{"compound": "Mo4W5", "system": "thin film exposing the (100) face, approximately 9 Å thick, with Ta on the outermost W sites", "method": "HSEsol+SOC", "remark": "doubtful", "N(E) within ~0.2 eV of E_F [states/eV per atom]": 0.563}
{"compound": "La4Ba", "space_group": "I4/mmm, #139", "method": "HSE06 hybrid DFT", "N(E) within ~0.4 eV of E_F [states/eV per atom]": 1.253}
{"compound": "Au2SnSb", "space_group": "R3m", "method": "vdW-DF-cx", "remark": "doubtful: it includes the strain energy of another functional's geometry", "heat of formation [eV atom⁻¹]": 0.08}
{"compound": "PdTa2Ti5", "space_group": "Fmm2, #42", "system": "neutral O_i, supercell size: 32 atoms, reference: pure elements", "method": "DFT-LDA", "remark": "doubtful: it includes the strain energy of another functional's geometry", "E_f [eV]": -6.30}
{"compound": "AgCu3Ti4Zr4", "space_group": "I4mm, #107", "method": "GGA-PBEsol", "heat of formation [eV atom⁻¹]": -0.06}
{"compound": "Ca3Ni6Cu2Al", "space_group": "C2/m", "method": "DFT-LDA", "N(E) within ~0.4 eV of E_F [states/eV per atom]": 0.655}
{"compound": "Ga2PSb(0 1 0)", "space_group": "Cm, #8", "system": "film 8.2 angstroms in thickness", "method": "r2SCAN meta-GGA", "surface energy [J m⁻²]": 0.61}
{"compound": "Hg2CdSe3", "space_group": "Cc, #9", "method": "r2SCAN meta-GGA", "cell parameter a [Å]": 7.552, "lattice parameter b [Å]": 13.08, "length of lattice vector c [Å]": 7.558, "β (conventional cell) [deg]": 109.5}
{"compound": "AlGaTe2", "space_group": "P-6m2, #187", "system": "Si_Ga, sublattice concentration 1/8", "method": "BEEF-vdW", "remark": "doubtful: it includes the strain energy of another functional's geometry", "energy of substitution [eV]": 1.63}
{"compound": "Rh6Zr5Sc(0 1 0)", "space_group": "Cmmm, #65", "system": "film 20.7 angstroms in thickness", "method": "mBEEF", "N(E) within ~0.2 eV of E_F [states/eV per atom]": 0.759}
{"compound": "δ-WN", "space_group": "P-6m2", "system": "La substituting for W, 12.5% La", "method": "r2SCAN meta-GGA", "cell parameter a [Å]": 2.929, "length of lattice vector c [Å]": 2.974, "mean distance between the dopant and its 6 nearest neighbours [Å]": 2.442, "lattice volume change on a per-atom basis [%]": 8.457}
{"compound": "HfSnSe3", "space_group": "P21/m, #11", "system": "two-dimensional structure, 2-layer-thick film", "method": "TASK", "calculated VBM–CBM gap [eV]": 0.62}
{"compound": "Cr2CuTe4", "space_group": "I41/amd, #141", "system": "Fe_Cu, sublattice concentration 1/4", "method": "r2SCAN meta-GGA", "energy of substitution [eV]": 0.55}
{"compound": "Sn5Ge4Si7", "space_group": "Pm, #6", "method": "MACE-MPA-0 (machine-learned potential)", "G_Hill [GPa]": 26.70, "polycrystalline Young's modulus (Hill) [GPa]": 69.60, "ν_H": 0.304, "empirical-model Hv [GPa]": 4.031}
{"compound": "Zn7BeTe8", "space_group": "Amm2, #38", "system": "Cd_Zn (site 2 of 4), sublattice concentration 1/14", "method": "r2SCAN meta-GGA", "energy of substitution [eV]": 0.05}
{"compound": "Nb2SbO7F", "space_group": "Cmmm, #65", "method": "GGA-PBEsol", "V/N [Å^3/atom]": 12.0}